Calculated properties

According to DFT-r2SCAN, a near-interface Zn-O bond in amorphous Al2O3/ZnO(11-20) (0.1 Å into the ZnO from interface 1, total charge 0, reaction: Zn-O + H2 → Zn-H + H-O) (remark: one path at one site in one model; the reactants have a lower arrangement; only H's modes are counted, with one too many at the saddle; not checked against measurements) has a zero-point energy contribution to the forward reaction barrier for hydrogen (¹H) of 0.027 eV, a zero-point vibrational energy (ZPVE) correction to the forward barrier height, deuterium case of 0.019 eV, a zero-point contribution to the barrier of the back reaction with hydrogen of -0.011 eV, a zero-point contribution to the barrier of the back reaction with deuterium of -0.008 eV, a ΔZPE of reaction for H of 0.037 eV and a change in reaction energy due to zero-point energy, deuterated of 0.026 eV.
At the RPBE on r2SCAN geometries level, Pd_i diffusion in Ti (P63/mmc) (remark: not checked against measurements; a lower path may be missing) shows a transition-state solution energy of Pd, highest saddle, vs. elemental bulk Pd of 1.65 eV.
At the ωB97M-V/SMD//B3LYP-D4 level, intermediate II of the aqueous-phase, H3PO4-assisted hydrolysis of Si–O in Si(OH)3–OSi(OH)F2 (SiO2 cluster) (3 further explicit waters, etchant at 1 mol/L, associative path; at this point: adduct) shows a WBI of the Si–O bond to the leaving group of 0.44.
At the r2SCAN on HSE06 geometries level, Si on Ga's site next to a vacancy of P in zinc-blende GaP (F-43m) (charge -1, spin 1/2, about C1 symmetry, nucleus: Ga with 4 P at 2.36 to 2.37 Å, 3.99 Å from the atom with the most spin) (remark: a lower, rearranged state exists) shows a spin-up minus spin-down electron count in the atom's Voronoi cell of 0.024 electrons.
At the DFT (LDA) level, wurtzite ZnO with 8.33% Cd on the cation sublattice ((0001) film, 0% biaxial strain, Zn44Cd4O48 SQS cell, homogeneous polarization switching via the h-BN-like structure) (remark: not checked against measurements) shows a ferroelectric switching barrier of 262.6 meV per formula unit, an end-point energy difference of the switching path (final minus initial) at fixed dopant arrangement of 0.0 meV per formula unit and a ferroelectric polarization P_s along c, half of the total reversal 2P_s of 86.1 μC/cm2.
At the rev-vdW-DF2 level, the band of the symmetric C-H stretch of CH2 bonded to C and N (mixed with the symmetric C-H stretch of CH3 bonded to C; 2 modes per cell) at the reacting site after the step O-SiMe3* + SiH2(NEt2)2 → O-SiH2(NEt2)* + SiMe3(NEt2) (earlier: SiMe3(NMe2) binds at O-H and loses NMe2 as HNMe2) on (101) surface of α-cristobalite SiO2 with 4.9 Q³ silanols/nm² (1.6 nm² surface cell) (remark: not checked against measurements; the product may have lower forms) shows an integrated IR absorption intensity per cell, polarised along the surface normal of 12 km/mol.
According to HSE06 on r2SCAN geometries, an O atom (bonded to 2 Ga and 1 Zn; to 1 In, 2 Ga and 1 Zn without the defect; 3.20 Å from the defect) at an O vacancy with one H 2.4 Å away (charge -1; as H on metal; the missing O was bonded to 2 In, 1 Ga and 1 Zn; the metals nearest to the vacant site are In at 1.7 Å, Ga at 1.9 Å, Zn at 2.3 Å, In at 2.6 Å and Zn at 3.4 Å) in amorphous In-Ga-Zn oxide (In:Ga:Zn = 1:3:6) (remark: such values missed their lab check; a learned potential made the glass; it may ionize in a larger cell; metals trap two of the electrons, and in HSE06 such forms are almost never as stable as charge +1) has a ¹⁷O NMR quadrupolar coupling parameter C_Q of 4.73 MHz.
According to DFT-r2SCAN, an O atom (bonded to 2 In and 2 Zn; 3.02 Å from the defect) at interstitial H (charge -1; as H on metal; nearest metals In at 1.8 Å, In at 1.9 Å, In at 2.1 Å, Zn at 3.1 Å and In at 3.4 Å) in amorphous In-Zn oxide (In:Zn = 5:1) (remark: such values missed their lab check; a learned potential made the glass; the structure isn't a minimum in HSE06; usually not the lowest form at this charge) has a ¹⁷O NMR quadrupolar coupling parameter C_Q of -1.94 MHz and an asymmetry η_Q of the quadrupole coupling tensor of 0.40.
According to PBEsol on HSE06 geometries, silicon-site iridium in beta-Si3N4 (P63/m) (charge 0, spin 1/2, about Cs symmetry, nucleus: N with 2 Si at 1.69 to 1.71 Å and 1 Ir at 1.97 Å, 1.97 Å from the atom with the most spin, mean of 2 alike) has an isotropic ¹⁴N hfcc of 3.92 MHz, a ¹⁴N anisotropic hyperfine constant b (A∥ = a + 2b) of 4.78 MHz, a ¹⁴N nuclear quadrupole coupling constant of -2.48 MHz and a spin-up minus spin-down electron count in the atom's Voronoi cell of 0.096 electrons.
According to LC-ωPBE-D3(BJ)/SMD//B3LYP-D4 with no outer waters, the replacement of H2O in [GeF2(H2O)] by F⁻ to form [GeF3]⁻ in aqueous solution (remark: the same calculation in ωB97M-V/SMD missed its lab check; the method's mean absolute error on like measurements is 10.4 log units) has a log K for binding at 25 °C of 19.5.
According to r2SCAN+rVV10, the etch step Br2(g) → Br (on 1 O) + Br (on 2 In) (Br2 breaking its Br-Br bond) on bare (111)-oriented bixbyite In2O3 surface (cell area 1.78 nm²) (remark: so low a frequency is only rough) has a lower limit on the imaginary-mode frequency ν_i at the saddle point of 59 cm⁻¹.
At the PBE0-D3(BJ)/SMD//B3LYP-D4 level, the aqueous cleavage of the In-N bond of In(OH)2(H2O)-NHIn(OH)2(H2O) (a cluster model of InN) by HF (3 further explicit waters, etchant at 1 mol/L, a path on which the metal first binds the new group) (remark: this method missed its lab check; includes the metal's uptake of water; the metal may hold too few waters; forms with a further bridge, which can be much lower, were left out) shows a relative Gibbs energy of TS2 (In-N cleavage and H transfer, 25 °C, separated reactants = 0) of -0.1 kJ/mol and a Gibbs energy ΔG of the post-reactive complex relative to the reactants at infinite separation (25 °C) of -64.2 kJ/mol.